monoclinic W3Mo2S5Se5 (No. 8), nanosheet, 1L | MACE-MPA-0+D3(BJ) (machine-learned potential) | cleavage energy: 0.5 J m⁻²
tetragonal V2Pt3 (No. 139), neutral antisite platinum on the vanadium sublattice (Pt_V), 25-atom supercell | DFT-r2SCAN | mean outward relaxation of the nearest neighbours around the defect: 0.026 Å | maximum host-atom displacement: 0.043 Å
tetragonal VPd5As (No. 123), silver substitutional on palladium (Ag_Pd) (11-fold site), 1 of 20 replaced | r2SCAN+D3(BJ)-ATM (remark: doubtful: it includes the strain energy of another functional's geometry) | substitution energy E_sub: 1.1 eV
(001) cubic Zr4CuSe4S4 surface (No. 216), thickness t = 5.2 Å | DFT-r2SCAN | γ_surf: 0.5 J m⁻²
hexagonal Ti6VSb2 (No. 189), neutral nitrogen at an interstitial site (N_i), supercell size: 27 atoms, reference: pure elements | rev-vdW-DF2 (remark: doubtful: it includes the strain energy of another functional's geometry) | defect formation enthalpy ΔHf: -2.9 eV
GeSe2 (I-42d), Mg substituting for Ge, 1 in 16 | PET-OMat-S (machine-learned potential) | substitution energy E_sub: -0.1 eV
monoclinic MgPb4Se5 (No. 12) | DFT-HSE06 | lattice constant a: 14.21 Å | lattice constant b: 4.265 Å | lattice parameter c: 10.52 Å | density: 7.486 g cm⁻³ | mean distance to the closest neighbouring atom: 2.904 Å | conventional unit cell angle β: 119.7 degrees
rhombohedral Sr3SeF3 (No. 148), neutral fluorine monovacancy (VF), 28-atom supercell | DFT-PBEsol | calculated width of the largest electronic gap close to EF: 1.518 eV | calculated occupied-unoccupied gap: 0.423 eV
ThNpO2Se2 (Imma) | DFT-HSE06 | net magnetization: 0.5 μB per atom
(010) monoclinic Tl3SeF surface (No. 11), thickness t = 8.4 Å | DFT-r2SCAN | electron affinity: 2.6 eV
tetragonal ZrAgSn2 (No. 123) | MS-PBEl | N(E) within ~0.4 eV of EF: 0.489 states/eV per atom
trigonal HfTi4Te10 (No. 164) | mBEEF | N(E) within ~0.4 eV of EF: 0.438 states/eV per atom
In4GaN5 (R3m), neutral F interstitial, 30-atom cell, from the pure elements | r2SCAN+D3(BJ) | defect formation enthalpy ΔHf: -1.5 eV
(110) monoclinic Sr4RhAg2 surface (No. 12), thickness t = 8.8 Å | DFT-HSE06 | calculated energy band gap: 0.0 eV
monoclinic MgZn5SSe5 (No. 6), neutral selenium monovacancy (VSe) (site 3 of 5), supercell size: 24 atoms, reference: pure elements | r2SCAN+D3(BJ)+SOC (remark: doubtful: it includes the strain energy of another functional's geometry) | defect formation enthalpy ΔHf: 4.4 eV
Zr2Si2TeS (P4mm) | DFT-r2SCAN | lattice constant a: 3.593 Å | lattice parameter c: 9.249 Å | density: 5.539 g cm⁻³ | mean distance to the closest neighbouring atom: 2.692 Å | mean bond length at the S site for 4-fold coordination: 2.682 Å
corundum-type V2O3 (No. 167), magnesium substitutional on vanadium (Mg_V), with 25% magnesium | AM05 | N(E) within ~0.4 eV of EF: 0.622 states/eV per atom | spin polarization ratio near the Fermi energy: 85.28 % | net spin magnetic moment per cell: 4.975 μ_B | max. atomic spin moment ms: 1.615 μ_B
tetragonal V5W4Cr (No. 123) | DFT-PBEsol | calculated energy band gap: 0.0 eV
orthorhombic SrGa2B2O7 (No. 63), neutral gallium monovacancy (VGa), 48-atom supercell | DFT-HSE06 | mean outward relaxation of the nearest neighbours around the defect: 0.177 Å | maximum host-atom displacement: 0.267 Å
(100) tetragonal CaCu2As2 surface (No. 129), thickness t = 6.2 Å | r2SCAN+SOC | WF: 4.4 eV
tetragonal V2MoAl (No. 131), rhenium substitutional on molybdenum (Re_Mo), 1 of 8 replaced | MACE-MPA-0 (machine-learned potential) | substitution energy E_sub: -0.1 eV
rhombohedral MgNi2AsO6 (No. 146), cobalt substitutional on nickel (CoNi) (site 2 of 2), 1 of 8 replaced | DFT-r2SCAN | N(E) within ~0.4 eV of EF: 0.190 states/eV per atom | spin polarization ratio near the Fermi energy: 94.77 % | net spin magnetic moment per cell: 11 μ_B | max. atomic spin moment ms: 1.527 μ_B
tetragonal Nb2Si (No. 140) | DFT-r2SCAN | density: 7.278 g cm⁻³ | mean distance to the closest neighbouring atom: 2.613 Å | lattice constant a: 6.181 Å | lattice parameter c: 5.110 Å | mean bond length at the Nb site for 15-fold coordination: 3.032 Å
MgHfSb (P4/nmm), (001) surface, 14.7 Å film | r2SCAN+SOC | N(E) within ~0.2 eV of EF: 0.343 states/eV per atom
monoclinic In2Al4AsPSb4 (No. 8) | SevenNet-0 (machine-learned potential) | enthalpy of formation: -0.2 eV per atom
Ga7AlTe2Se6 (P3m1), In substituting for Ga (site 3 of 7), 1 in 28 | HSE06+D3(BJ) | substitution energy E_sub: 0.2 eV
Sr2AgCu3P4 (P-4m2), neutral Cu-on-P antisite (site 1 of 3), 30-atom cell | vdW-DF2 | N(E) within ~0.4 eV of EF: 0.323 states/eV per atom
(100) tetragonal GaAs surface (No. 136), thickness t = 17.3 Å | PBEsol+D3(BJ) (remark: doubtful: it includes the strain energy of another functional's geometry) | γ_surf: 0.7 J m⁻²; vs lab value: GaAs (F-43m): surface energy = 0.87 J/m² ((110) face, fracture energy, fracture experiments)
Bi2STeI2, Br substituting for I (site 2 of 2) in a sheet, 1 in 12 | MGGAC (remark: doubtful) | electron affinity: 4.6 eV
(110) tetragonal Co3Zn surface (No. 123), thickness t = 8.9 Å | DFT-PBEsol | N(E) within ~0.2 eV of EF: 1.200 states/eV per atom | spin polarization ratio near the Fermi energy: -67.90 % | max. atomic spin moment ms: 1.846 μ_B
(100) tetragonal BaPt2Al2 surface (No. 129), thickness t = 4.4 Å | rev-vdW-DF2 (remark: doubtful: it includes the strain energy of another functional's geometry) | γ_surf: 1.0 J m⁻²
CuBS2 (I-42d), Se substituting for Cu, 1 in 8 | DFT-r2SCAN | substitution energy E_sub: 4.1 eV